Simulation summary

crystal & system & method & remark & top-minus-bottom electron barrier asymmetry at D = 0, expressed as a voltage [V] \\
\hline
a shorted capacitor of polar (Pca21) Hf0.5Zr0.5O2 (001) between Mo(110) electrodes & 8 cation planes thick, ordered alloy, bcc Mo strained to fit the film, abrupt single-domain model, polarization counted from cubic fluorite, with Sr in place of all the outermost cations and 1 O removed for each outermost cation at its top interface & LDA on r²SCAN+rVV10 geometries & not checked against measurements; such voltages were far off in lab checks, mostly with the wrong sign & 0.64 \\